First-principles data

zinc-blende ZnS, interstitial tungsten atom
functional: DFT (r2SCAN)
Bader charge of the W atom (defect charge +3): 1.35 e
Bader charge of the W atom (defect charge +2): 1.08 e
Bader charge of the W atom (defect charge +1): 0.83 e
Bader charge of the W atom (defect charge 0): 0.58 e
Bader charge of the W atom (defect charge -1): 0.52 e

ordered AlSb0.75As0.25 in P-43m, tungsten-on-aluminum substitution, alloy with ordered site occupancies
functional: r2SCAN+rVV10
Bader charge of the W atom (defect charge +1): 0.70 e
Bader charge of the W atom (defect charge 0): 0.62 e

W on Mo's site in a stack of monoclinic HfO2(010) between Mo(110) electrodes with 5.6 more O per nm², in the electrode's outer plane at interface 1, at a site bonded to 9 Mo + 2 O, 9.4×10¹³ per cm²
functional: LAK
remark: one site in one model
Bader charge of the W atom: 0.41 e